First-principles data

When Ta2W3Nb2 (R-3m) is calculated with GGA-PBEsol, the resistivity ρ at 300 K is 8.1 micro-ohm cm.

When Cs2Li4AsSb (No. 25) is calculated with HSE, the formation energy from the elements is -0.66 eV per atom.

We ran DFT-LDA on VIn2F4 (No. 139) (remark: doubtful: it includes the strain energy of another functional's geometry) and found that its formation energy from the elements is -2.10 eV per atom.

When Sc4SeS5 (No. 6) is calculated with r²SCAN, the formation energy from the elements is -2.15 eV per atom.